DFT results

With r²SCAN, we obtain for amorphous Ti63Nb30Ta7 oxide (remark: a learned potential made the glass) a total dielectric constant (electronic + ionic) of 28.6.
Calculations on amorphous Ta53Si24Al23 oxide with r²SCAN (remark: a learned potential made the glass) yield a total dielectric constant (electronic + ionic) of 11.2.
With r²SCAN, we obtain for amorphous arsenic-antimony-selenium (35 at.% As, 24 at.% Sb and 41 at.% Se) (remark: a learned potential made the glass) a total dielectric constant (electronic + ionic) of 18.1.
Calculations on a-Al<sub>26.8</sub>Si<sub>5.4</sub>Hf<sub>3.4</sub>Y<sub>2.7</sub>O<sub>61.8</sub> with r²SCAN (remark: a learned potential made the glass) yield a total dielectric constant (electronic + ionic) of 8.80.
With r²SCAN, we obtain for a-Si<sub>25.4</sub>Al<sub>11.1</sub>Ba<sub>3.2</sub>O<sub>39.2</sub>N<sub>21.1</sub> (remark: a learned potential made the glass) a total dielectric constant (electronic + ionic) of 7.61.
With r²SCAN, we obtain for a-Sn<sub>26</sub>Ga<sub>5.7</sub>Zn<sub>3.9</sub>O<sub>64.4</sub> (remark: a learned potential made the glass) a total dielectric constant (electronic + ionic) of 15.5.
Calculations on amorphous zirconium hafnium germanium oxide (Hf/(Zr+Hf+Ge) = 0.43, Ge/(Zr+Hf+Ge) = 0.08) with r²SCAN (remark: a learned potential made the glass) yield a total dielectric constant (electronic + ionic) of 20.1.
Calculations on amorphous Y60Ta33Ti7 oxide with r²SCAN (remark: a learned potential made the glass) yield a total dielectric constant (electronic + ionic) of 20.3.
With r²SCAN, we obtain for In$_{0.39}$Sn$_{0.35}$Zr$_{0.26}$O$_{1.8}$ glass (remark: a learned potential made the glass) a total dielectric constant (electronic + ionic) of 17.7.
Calculations on amorphous Sn/Si-doped In<sub>2</sub>O<sub>3</sub> (15 cation % Sn and 6 cation % Si) with r²SCAN (remark: a learned potential made the glass) yield a total dielectric constant (electronic + ionic) of 15.4.
With r²SCAN, we obtain for a-Si<sub>25.3</sub>Sr<sub>10</sub>Al<sub>4.8</sub>O<sub>43.7</sub>N<sub>16.2</sub> (remark: a learned potential made the glass) a total dielectric constant (electronic + ionic) of 8.43.
Calculations on a-ITO (In:Sn = 87:13) with r²SCAN (remark: a learned potential made the glass) yield a total dielectric constant (electronic + ionic) of 16.5.
With r²SCAN, we obtain for amorphous Hf92Ge8 oxide (remark: a learned potential made the glass) a total dielectric constant (electronic + ionic) of 18.2.
With r²SCAN, we obtain for amorphous Ta-doped HfO<sub>2</sub> (11 cation % Ta) (remark: a learned potential made the glass) a total dielectric constant (electronic + ionic) of 20.6.
With r²SCAN, we obtain for amorphous Al67Mg33 oxide (remark: a learned potential made the glass) a total dielectric constant (electronic + ionic) of 8.38.
With r²SCAN, we obtain for a-Si<sub>18.2</sub>P<sub>9.7</sub>B<sub>4.5</sub>O<sub>67.5</sub> (remark: a learned potential made the glass) a total dielectric constant (electronic + ionic) of 4.31.
Calculations on amorphous In68Si19W13 oxide with r²SCAN (remark: a learned potential made the glass) yield a total dielectric constant (electronic + ionic) of 13.8.
With r²SCAN, we obtain for a-Si<sub>32.9</sub>Al<sub>4.9</sub>Zr<sub>2.8</sub>O<sub>20.2</sub>N<sub>39.2</sub> (remark: a learned potential made the glass) a total dielectric constant (electronic + ionic) of 8.68.
With r²SCAN, we obtain for a-Ti<sub>25.6</sub>La<sub>6.5</sub>Ta<sub>2</sub>O<sub>65.9</sub> (remark: a learned potential made the glass) a total dielectric constant (electronic + ionic) of 28.2.
Calculations on a-Si<sub>32.5</sub>Ca<sub>9.2</sub>O<sub>26.8</sub>N<sub>31.5</sub> with r²SCAN (remark: a learned potential made the glass) yield a total dielectric constant (electronic + ionic) of 8.86.
Calculations on a-La<sub>14.9</sub>Ti<sub>10.3</sub>W<sub>8</sub>O<sub>66.8</sub> with r²SCAN (remark: a learned potential made the glass) yield a total dielectric constant (electronic + ionic) of 19.9.
With r²SCAN, we obtain for amorphous Si64Al31Ca5 oxynitride with 58% N (remark: a learned potential made the glass) a total dielectric constant (electronic + ionic) of 7.97.
Calculations on amorphous Hf35La25Y25Ti15 oxide with r²SCAN (remark: a learned potential made the glass) yield a total dielectric constant (electronic + ionic) of 20.8.
With r²SCAN, we obtain for a-Hf<sub>25.2</sub>Al<sub>9.8</sub>O<sub>65</sub> (remark: a learned potential made the glass) a total dielectric constant (electronic + ionic) of 17.2.